Computed values

* CdAu₅Ag₂ (space group Immm, No. 71): HSE12s volume 18 Å³/atom